Simulation summary

SnSiO4 [C2], +1.5% uniaxial strain along [010], other dimensions held
functional: PBEsol
mean distance to the nearest neighbour: 1.701 Å
shortest distance from Sn to its first shell of neighbours: 1.919 Å
longest distance from Sn to its first shell of neighbours: 1.944 Å

Pt4SiGe3 [No. 146]
functional: PBE
volume: 16.3 Å³/atom